Calculated properties

With DFT-HSE06, we obtain for Ni2SiS4 (P4/nmm) a calculated Eg^dir of 2.30 eV.
With r2SCAN+U, we obtain for Al2Co3Na2O9 (C2/m) a calculated Eg^dir of 1.33 eV.
With DFT-HSE06, we obtain for Ba2F2O3Zr (P4/nmm) a calculated Eg^dir of 5.25 eV.
Calculations on La4Mn3O12 (Im-3m) with DFT-r2SCAN yield a calculated Eg^dir of 0.73 eV.
When Tl2GeTe5 (P4/mbm) is measured, the band gap is 0.17 eV (Seebeck curve shape). With DFT-HSE06, we obtain for Tl2GeTe5 (P4/mbm) a calculated Eg^dir of 0.20 eV.
Calculations on Cs2SiP2 (Ibam) with DFT-HSE06 yield a calculated Eg^dir of 2.42 eV.
In experiments on BaAl2Se4 (P4/nnc), the density is 4.18 g/cm³ (directly measured density). Calculations on BaAl2Se4 (Cccm) with DFT-HSE06 yield a calculated Eg^dir of 4.14 eV and a ρ of 4.11 g/cc.
Calculations on Na5Te3 (Fmmm) with DFT-HSE06 yield a calculated Eg^dir of 0.93 eV.
With DFT-HSE06, we obtain for Ba2BiO6Pa (Fm-3m) a calculated Eg^dir of 3.77 eV.
Calculations on braggite PdPt3S4 with DFT-HSE06 yield a calculated Eg^dir of 1.32 eV.
Measurements on CdIn2Te4 (I-4) find a smallest direct gap of 1.25 eV (293 K, unpolarized, optical absorption) and a density of 5.9 g/cm³ (defect chalcopyrite). With HSEsol, we obtain for defect chalcopyrite CdIn2Te4 a calculated Eg^dir of 1.65 eV, a ρ of 5.84 g/cc and an E_compound − E_competing phases of -18 meV per atom.
With r2SCAN0, we obtain for TlCaHfF7 (Cmcm) a calculated Eg^dir of 7.74 eV, a calculated Eg^SOC of 7.39 eV, a ρ of 5.72 g/cc and an E_compound − E_competing phases of -4 meV per atom.
With r2SCANh, we obtain for Lu10Mg3Ti3O24 (P-1) a calculated Eg^dir of 4.14 eV, a ρ of 8.52 g/cc and an E_compound − E_competing phases of 38 meV per atom.
With DFT-HSE06, we obtain for SrHI (P4/nmm) a calculated Eg^dir of 4.46 eV.
Calculations on Li4ZnS3 (P3m1) with DFT-HSE06 yield a calculated Eg^dir of 2.62 eV.
Calculations on Br6K2Sn (R-3) with DFT-HSE06 yield a calculated Eg^dir of 2.60 eV.